According to ωB97M-V/SMD//B3LYP-D4, the third transition state for Si–N bond cleavage by aqueous NH₂O⁻ in the silicon nitride cluster model SiF₃-N(SiH₃)₂ (3 further explicit waters, etchant at 1 mol/L, associative path; at this point: Si-N breaks) has a Si-N Wiberg bond order (bond to the leaving group) of 0.69, an intrinsic atomic orbital charge on the central Si of 1.93 e and an intrinsic atomic orbital charge on the leaving N of -1.31 e.
According to ωB97X-D3(BJ), gaseous Rh(dmae)⁺ (doublet, cation of: (2-dimethylaminoethoxo)rhodium) has a zero-point energy of 4.006 eV.
At the optB86b-vdW on r²SCAN geometries level, dissolved Mo in NiAl (space group Pm-3m) (rich limits set by the pure elements or spontaneous vacancies, ignoring other compounds) (remark: the same calculation in r2SCAN missed its lab check) shows an equilibrium activation energy of diffusion by Al vacancies, from its most stable site (Ni-rich) of 2.65 eV and an equilibrium activation energy of diffusion by Al vacancies, from its most stable site (Al-rich) of 4.92 eV.
At the r²SCAN+rVV10 level, a slab model of the tetragonal Hf₀.₅Zr₀.₅O₂ (101) surface (P42/nmc, free-standing, 3 cation layers) (indexed on a 3.6 × 3.6 × 5.2 Å cell, Hf and Zr in alternate planes, in-plane lattice relaxed, with areas as cut, bare) (remark: not checked against measurements; the film left that phase as it relaxed, and what it became depends on the search) shows a spacing between cation layers 1 and 2 (counted from the surface, mean of both faces) of 3.030 Å.
According to optB86b-vdW on r²SCAN geometries, a neutral Si vacancy in NiSi (nickel monosilicide) (space group Pnma) (remark: not checked against measurements) has a formation energy (against bulk Si) of 1.74 eV.
According to rev-vdW-DF2, CH₃O* → CH₃* + O* on Rh(111) has a C-O distance in the transition state (breaking bond) of 1.87 Å, a magnitude of the transition state's imaginary frequency (rigid slab) of 578 cm-1, a net Bader charge on the adsorbate in the transition state of -0.49 e and a zero-point correction to the forward barrier of -0.10 eV.
At the ωB97X-D3(BJ) level, gaseous Ga(SiH3)3⁺ (doublet, cation of: tris(silyl)gallium) shows a Hirshfeld charge on the Ga atom of 0.39 e, a least positive Hirshfeld charge on one silyl ligand of 0.15 e, a most positive Hirshfeld charge on one silyl ligand of 0.24 e, a Hirshfeld spin population on the Ga atom of 0.33, a lowest Hirshfeld spin population on one silyl ligand of 0.01 and a highest Hirshfeld spin population on one silyl ligand of 0.35.
At the optB88-vdW//rev-vdW-DF2 level, the reaction cyclo[CH2CH2CH2CH2CH2CH2]* → cyclo[CH2CH2CH2CH2CH2CH]* + H* on Al-terminated γ-TiAl(110) (remark: the same calculation in rev-vdW-DF2 missed its lab check) shows an activation barrier from the adsorbed reactant of 1.56 eV and an energy of the transition state relative to the gas-phase reactant of 1.07 eV.
According to ωB97M(2) with measured sublimation enthalpies, the reaction MoCp(CO)2(NO)(g) + 3/2 O2(g) → Mo(s) + HCN(g) + 6 CO(g) + 2 H2(g) (remark: the same calculation in ωB97M-V missed its lab check) has a reaction enthalpy at 298 K of -2.74 eV.
At the r²SCAN+rVV10//rev-vdW-DF2 level, the reaction CH3CH(CH3)O* → CH3C(CH3)O* + H* on Si-terminated C49-TiSi2(021) (axes a < c < b) (remark: not checked against measurements; the surface itself rearranges) shows a reaction energy (each species adsorbed separately) of 0.58 eV.
At the r²SCAN+rVV10 with PBEsol's Born charges and ε∞ level, a (110) superlattice composed of the perovskites SrTiO₃ and LaAlO₃ (3 and 1 cation planes in turn, stress-free, space group Pmma, pseudocubic axes a ≤ b, single domain at 0 K and fixed strain) (remark: this method missed its lab check; omits the quantum motion that keeps real SrTiO3 non-polar) shows a permittivity between fields of ±1 MV/cm (normal to the layers) of 88.5, a polarization induced by 1 MV/cm (normal to the layers) of 7.75 μC/cm² and an energy density stored at 1 MV/cm (normal to the layers) of 3.80 J/cm³.
At the ωB97M-V//PBE0-D3(BJ) level, the gas-phase reaction Ge(SMe)4 → Ge(SMe)3 + SMe (remark: not checked against measurements) shows a bond dissociation enthalpy at 298 K of 300.6 kJ/mol, a Gibbs energy of reaction at 298 K and 1 bar of 244 kJ/mol, a Gibbs energy of reaction at 500 K and 1 bar of 203 kJ/mol and a Gibbs energy of reaction at 700 K and 1 bar of 163 kJ/mol.
At the harmonic transition-state theory on optB88-vdW//rev-vdW-DF2 level, C₂H₅* + O* -> C₂H₄* + OH* on Ru (10-11) (remark: the same calculation in rev-vdW-DF2 missed its lab check on barriers; a lower path, on which other bonds change too, may exist) shows a log10 of the forward rate constant in s⁻¹ (200 °C, per site at unit coverages) of 0.8, a log10 of the forward rate constant in s⁻¹ (300 °C, per site at unit coverages) of 2.8, a log10 of the forward rate constant in s⁻¹ (400 °C, per site at unit coverages) of 4.3 and a log10 of the backward rate constant in s⁻¹ (300 °C, per site at unit coverages) of 4.1.
At the ωB97M-V/SMD//B3LYP-D4 level, the second reaction intermediate (IM2) in the aqueous-phase Si–O scission of the SiO₂ model cluster SiF₃-OSiH₃ by H₂SO₄ (3 further explicit waters, etchant at 1 mol/L, its parts already together, associative path; at this point: adduct) shows a Si-O Wiberg bond order (bond to the leaving group) of 0.41, an intrinsic atomic orbital charge on the central Si of 2.04 e and an intrinsic atomic orbital charge on the leaving O of -0.84 e.
According to r²SCAN+rVV10, the reaction Mo(cht)(CO)3 → C10H7MoO3* + H* (by C-H scission, on the surface's metal atoms; Mo(cht)(CO)3 = tricarbonyl(cycloheptatriene)molybdenum) at a full inhibitor layer of butylphosphonic acid (bound by BuPO3H2 → PC4H10O3* + ½ H2; 5.6 per nm²), less one molecule per cell, on clean TiN(100) (A = 1.78 nm² per cell) (remark: not checked against measurements; from a constrained structure, not a true saddle) has a transition-state energy (relative to the separated reactants) of 3.74 eV and a shift of the transition-state energy by the inhibitor (inhibited less uninhibited surface, each at its best site) of 4.46 eV.
According to r²SCAN+rVV10, Hf₀.₅Zr₀.₅O₂ (polar orthorhombic Pca2₁) doped with Lu on 18.8% of the cation sublattice and charge-balanced by vacancies on 4.69% of O sites (stress-free, Hf₁₃Zr₁₃Lu₆O₆₁ SQS supercell, one configuration) (remark: the polar phase is strongly distorted) has a mean Born effective charge of Lu of 3.87 e, a mean Born effective charge of Hf of 5.13 e, a mean Born effective charge of Zr of 5.23 e and a mean Born effective charge of O of -2.59 e.
According to DFT-r2SCAN, layered hexagonal (held flat) ZnO with Cd on 8.33% of the cation sites (stress-free, one quasi-random Zn44Cd4O48 cell) (remark: the same calculation in HSE06 missed its lab check) has a computed band gap (counting any defect levels) of 1.31 eV.
At the DFT-PBEsol level, Sn replacing Sb in AlSb (aluminium antimonide) (space group F-43m) (charge state -1) shows an on-site force constant of Sn (in any direction) of 9.1 eV/Å².
At the PBEsol ΔSCF on r²SCAN geometries level, interstitial Cu in alpha-aluminum(III) oxide (charge +1, atom: Al with 6 O at 1.85 to 2.00 Å and 1 Cu at 2.18 Å, 2.2 Å from the defect) (remark: such values missed their lab check, which had only other elements) shows a core-level Al 2p binding-energy shift (relative to the perfect crystal) of 0.43 eV.
According to optB88-vdW//r²SCAN+rVV10, the reaction [C4H10N]* + HfCp(NMe2)3 → NMe2* + [C4H10N]Hf(C5H5)(NMe2)2 (HfCp(NMe2)3 = (cyclopentadienyl)tris(dimethylamido)hafnium) at a full inhibitor layer of butylamine (bound by BuNH2 → C4H10N* + ½ H2; 6.1 per nm²), less one molecule per cell, on clean (110) surface of tungsten (A = 1.48 nm² per cell) (remark: not checked against measurements; from a constrained structure, not a true saddle) has a transition-state energy (relative to the separated reactants) of 7.46 eV and an activation barrier (from the adsorbed state) of 8.42 eV.
According to HSE06 on r²SCAN+rVV10 geometries, a 5-layer stack of MoS2 in AbA BaB CbC BcB CbC stacking (stacking order: bottom → top, anions: uppercase) (remark: not checked against measurements) has a mean electrostatic potential at layer 2's atoms minus layer 1's (from the bottom) of 7.6 mV, a mean electrostatic potential at layer 3's atoms minus layer 2's (from the bottom) of 51.5 mV, a mean electrostatic potential at layer 4's atoms minus layer 3's (from the bottom) of -0.5 mV and a mean electrostatic potential at layer 5's atoms minus layer 4's (from the bottom) of -6.5 mV.
At the transition-state theory on ωB97M-V//r²SCAN+rVV10 level, the reaction Hf(NMe2)4 → HfC8H24N4(H)* (in which the surface's O-H bond parts, with what it took from the surface in brackets; Hf(NMe2)4 = tetrakis(dimethylamido)hafnium) at a full inhibitor layer of benzenethiol (bound by PhSH + OH* → C6H5S* + H2O; 4.2 per nm²) on amorphous HfO2 with 6.7 OH per nm² (1.19 nm² cell, gas at 10 Pa) (remark: not checked against measurements; a product has no bond to the surface, and might desorb; an unconfirmed saddle; one patch of a glass that a learned potential made; other bonds change too; the product can fall back, so it assumes a further step that takes 1 s; with estimated vibrations) shows a log10 of the net rate per site in s⁻¹, ignoring competing reactions (150 °C) of -23.9, a log10 of the net rate per site in s⁻¹, ignoring competing reactions (250 °C) of -20.5 and a log10 of the net rate per site in s⁻¹, ignoring competing reactions (350 °C) of -20.2.
According to LAK on r²SCAN geometries, an O atom (bonded to 1 In and 2 Zn at 1.91 to 2.06 Å) in amorphous InGaZnO4 of low density (4.75 g/cm³) (defect-free, quenched sample 5) (remark: such values missed their lab check; a learned potential made the glass) has a quadrupole coupling C_Q of ¹⁷O of 4.95 MHz.
At the r²SCAN+rVV10 level, W-doped polar orthorhombic (Pca2_1) Hf₀.₅Zr₀.₅O₂ with W on 6.25% of the cation sites and compensating vacancies on 3.12% of the cation sites (stress-free, Zr₁₅Hf₁₄W₂O₆₄ SQS supercell, one configuration) shows a volume per cation site of 33.29 Å³ and a mean polar displacement of the anions from their fluorite sites of 0.299 Å.